Computed values

At the PBEsol ΔSCF on r²SCAN+rVV10 geometries level, an O atom (in OH; bonded to H, and to 2 W of the surface) of reacted MeSO3H (split into CH3O2S (on W) and OH (on W)) on W(110) (clean surface) (coverage = 0.88/nm2) (remark: its lab check passed, but had no case like this; other products may be lower) shows a core-level O 1s binding energy (from the Fermi level, calibrated to one measured line) of 531.65 eV.
At the DFT-r2SCAN level, the V_O-H_i associate in HfZrO4 (Pc, no. 7) (polar orthorhombic phase, Hf and Zr in alternate (001) planes, charge +1, at a 3-fold site of O, C1 symmetry, local vibrational mode: the 2nd highest of 3) (remark: the H fills the vacancy; the structure may be metastable in r2SCAN) shows a harmonic wavenumber of 967 cm-1.
At the PBEsol ΔSCF on r²SCAN+rVV10 geometries level, a C atom (bonded to 2 O and C, and to O of the surface) of intact adsorbed CF3COOH on Ir(111)-(2×2) with 0.25 ML of O in fcc sites (coverage = 0.98/nm2) (remark: not checked against measurements; at best metastable, as a reacted form is lower; a bond of the surface opens) shows a core-level C 1s binding-energy shift (relative to C bonded to 2 O and C in gaseous CF3COOH, after adding the adsorbate-free surface's work function) of -2.75 eV.
At the ωB97M-V//ωB97X-D3(BJ) level, the gas-phase dissociation NsBu2⁺ (rearranged) → CH3CH2CH(CH3)N⁺ (rearranged) + CH3CHCH2CH3 (parent molecule: di-sec-butylaminyl radical) (remark: not checked against measurements) shows a dissociation energy at 0 K of 4.84 eV.
At the ωB97X-D3(BJ) level, gaseous SnOI2⁻ (doublet, anion of: diiodooxotin) shows a zero-point energy of 0.080 eV.
At the LAK + defect scattering theory level, Ni_Al in Al3Zr (I4/mmm, no. 139) (4d Wyckoff site of Al, ZrAl3 structure type, Pearson symbol tI16) (remark: not checked against measurements) shows a residual resistivity in the dilute limit (averaged over directions) of 18.8 μΩ cm per at.%.
At the HSE06 on r²SCAN geometries level, an O vacancy (charge +1; the missing O was bonded to 2 In and 2 Zn; nearest metals In at 2.0 Å, Zn at 2.2 Å, Zn at 2.6 Å, In at 3.2 Å and In at 3.5 Å) in amorphous InGaZnO_x (In/Ga/Zn molar ratio 4/2/3) (remark: not checked against measurements; a learned potential made the glass; it may ionize in a larger cell; this form is never the stable one in HSE06) shows a standard deviation of the whole ESR pattern from In, Ga and H hyperfine splittings of 430.1 mT, a standard deviation of the whole ESR pattern from In, Ga and H hyperfine splittings (without the nucleus that adds most) of 66.3 mT and a participation ratio of the spin (as a share of a cell of about 170 atoms) of 0.059.
At the LAK on r²SCAN geometries level, an O atom (bonded to 2 In, 1 Ga and 1 Zn; 3.18 Å from the defect) at interstitial H (charge -1; as a hydroxyl; nearest metals Ga at 2.3 Å, Zn at 2.4 Å, Zn at 2.7 Å, Zn at 2.8 Å and In at 3.0 Å) in amorphous InGaZnO_x (In/Ga/Zn molar ratio 1/3/6) (remark: such values missed their lab check; a learned potential made the glass; metals trap two of the electrons, and in HSE06 such forms are almost never as stable as charge +1) shows a quadrupole coupling C_Q of ¹⁷O of -2.42 MHz.
At the r²SCAN-D4/SMD//B3LYP-D4 level, the oxidative attack of CH3C(O)OOH on the Ge–H bond of the SiGe model cluster GeH(SiH3)(OH)-H in aqueous solution (3 extra explicit waters, c(etchant) = 1 mol/L, oxidation in one step) (remark: this method missed its lab check; B3LYP-D4 and ωB97M-V disagree, so the saddle may be misplaced; ωB97M-V's barriers for Ge and SiGe are far above those from measured etch rates) shows a Gibbs energy barrier at 25 °C (largest rise from the reactants or any minimum reached first) of 57.2 kJ/mol and a log10 of the Eyring rate per bond in s⁻¹ (25 °C, 1 mol/L of etchant) of 2.8.
According to DFT-PBEsol, the asymmetric 35.4° grain boundary (1 -4 1)/(-11 -4 5) (Σ27) in fluorite CoSi2 (remark: not checked against measurements; may depend on the cell's size) has a grain boundary energy of 1.34 J/m².
According to r²SCAN on r²SCAN+rVV10 geometries, a surface O atom (bonded to H and Ga; accepting an H bond from O; 0.1 Å below the adsorbate-free surface's top heavy atom) beside the adsorbed product of the step O-H* + HfCl4 → O-HfCl3* + HCl on GaN(0001) slab with a mixed top termination of 75% Ga–OH and 25% Ga–H2O (coverage = 0.95/nm2) (remark: the slab has an unscreened polarization field; the surface is metastable, as it has a lower form; the product may have lower forms) has a Bader charge of O (ground state) of -1.28 e and a Bader charge of O (with the core hole, counting its charge) of -0.79 e.
According to B2GP-PLYP-D3(BJ)//ωB97X-D3(BJ), the gas-phase dissociative ionization e⁻ + SbH(NHMe)2 → Sb(NHMe)2 + H⁺ + 2 e⁻ (remark: not checked against measurements) has a thermochemical threshold energy at 0 K of 16.24 eV.
At the optB88-vdW//rev-vdW-DF2 level, Ni(CH2CHCH2)Cp adsorbed on Ni(111) (remark: the same calculation in rev-vdW-DF2 missed its lab check) shows a formation energy (against Ni(CH2CHCH2)Cp(g)) of -1.03 eV and a formation energy (against Ni(s), CH4(g) and H2(g)) of 8.77 eV.
According to r²SCAN + Boltzmann transport with a constant mean free path, Nb5Ga13 (Cmmm) (r2SCAN structure, axes c < a < b) (remark: this method missed its lab check; so anisotropic that a polycrystal's value can lie far from the mean) has an apparent carrier density from the size of the mean Hall coefficient at 295 K of 0.785 ×10²² cm⁻³ and a Hall mobility at 295 K per nm of mean free path of 2.84 cm²/(V s).
At the transition-state theory with Eckart tunneling on ωB97M-V//ωB97X-D3(BJ) level, the gas-phase reaction WCl5 + HOSiH2OSiH2OH → W(OSiH2OSiH2OH)Cl4 + HCl (path: proton relay through the neighboring OH; second reactant: a molecular model of a pair of neighbouring silanols; surface modeled: silica) (remark: not checked against measurements; the direct proton transfer may be lower; overstated, as the saddle lies below the reactants; strong spin-orbit coupling is left out) shows a log10 of the reaction probability per collision (100 °C, high-pressure limit) of -1.9, a log10 of the reaction probability per collision (200 °C, high-pressure limit) of -3.0, a log10 of the reaction probability per collision (300 °C, high-pressure limit) of -3.8 and a log10 of the reaction probability per collision (400 °C, high-pressure limit) of -4.3.
According to binary-encounter-Bethe (BEB) theory on Hartree-Fock orbitals with an ωB97M-V threshold, gaseous CH2Br (name: bromomethyl radical) (remark: not checked against measurements) has a total electron-impact ionization cross section at 10 eV of 0.137 Å², a total electron-impact ionization cross section at 12 eV of 0.461 Å², a total electron-impact ionization cross section at 15 eV of 1.35 Å², a total electron-impact ionization cross section at 20 eV of 2.93 Å², a total electron-impact ionization cross section at 30 eV of 4.99 Å² and a total electron-impact ionization cross section at 50 eV of 6.53 Å².
According to DFT-r2SCAN, H_i in Al (Fm-3m, no. 225) (in equilibrium with H2 at 1 bar, compound phases excluded) has a log10 of the solubility in H atoms per host atom (100 °C) of -14.3, a log10 of the solubility in H atoms per host atom (400 °C) of -9.2 and a log10 of the solubility in H atoms per host atom (800 °C) of -6.8.
At the DFT-HSE06 level, substitutional Sc on the Mo site in freestanding 2H-MoTe2 monolayer (remark: not checked against measurements) shows a formation energy when neutral (from hcp Sc and bcc Mo) of -0.67 eV.
At the RPBE level, In (I4/mmm, no. 139) (body-centred tetragonal structure, in tension along [110], other stresses relaxed) (remark: the same calculation in r2SCAN missed its lab check; in r2SCAN the structure is unstable, or nearly so, even before it's strained; the functionals may not fail in the same way; earlier instabilities weren't tested; the crystal gives way abruptly) shows an ideal tensile strength (first peak of the true stress) of 2.12 GPa.
At the transition-state theory on rev-vdW-DF2//r²SCAN+rVV10 level, the reaction OH* + Hacac → acac* + H2O (Hacac = acetylacetone (enol)) on amorphous MoO3 with 4.1 OH per nm² (a model of molybdenum's native oxide) (1.46 nm² cell, gas at 10 Pa) (remark: this method missed its lab check on sticking probabilities; a structure isn't fully relaxed; one patch of a glass that a learned potential made) shows a Arrhenius activation energy of the reaction from the adsorbed state (250 °C) of 0.34 eV and a log10 of the rate constant of the reaction from the adsorbed state in s⁻¹ (250 °C) of 9.6.
At the r²SCAN on PBEsol geometries level, a random distribution of aluminum vacancies in Pd2Al3 (P-3m1, no. 164) (6.0 defects per 100 lattice sites, i.e. 10% of the Al sublattice) shows a density of states at the Fermi level of 0.29 states/(eV atom).
According to scalar-relativistic LDA, an isolated pair of neutral Ge and In atoms (lowest electronic state found, classical scattering by the repulsive part of the potential, by centre-of-mass energy) (remark: not checked against measurements; the basis may hold a barely bound electron too tightly) has a momentum-transfer cross section (at 3000 eV) of 0.843 Å².
At the LC-ωPBE-D3(BJ)/SMD//B3LYP-D4 level, the reaction of the OH⁻ anion with Ga(OH)2(H2O)–PH2 (model compound for GaP) that cleaves the Ga–P linkage in water (hydrolysis in 1 M etchant with 3 extra explicit solvent waters) (remark: this method missed its lab check; includes the metal's uptake of water; the metal may hold too few waters) shows a Gibbs energy of the reactant complex relative to the separated reactants (25 °C) of -47.0 kJ/mol, a Gibbs energy of the first transition state relative to the separated reactants (Ga-O forms and Ga-P breaks, 25 °C) of 46.6 kJ/mol, a Gibbs energy of the intermediate relative to the separated reactants (with the bond broken and no new group other than water on the metal, 25 °C) of 26.4 kJ/mol and a Gibbs energy of the product complex relative to the separated reactants (25 °C) of -56.9 kJ/mol.
At the r²SCAN+rVV10 level, the reaction O-InMe2* + NH2 → O-InMe(CH2)* + NH3 (hydrogen abstraction by a radical; following O-H* + InMe3 → O-InMe2* + CH4; the grafted In is bonded to one O and one OH of the surface) on α-cristobalite SiO2(101) with 4.9 single silanols per nm² (1.63 nm² cell) (remark: not checked against measurements; depends by tenths of an eV on whether the radical is hydrogen-bonded; depends on whether the radical takes a hydrogen bond) shows an activation barrier (from the adsorbed state) of 0.41 eV, a transition-state energy (relative to the separated reactants) of 0.16 eV, a reverse barrier (from the adsorbed products) of 0.62 eV and an overall barrier (largest rise from any state to a later one, desorption included) of 0.41 eV.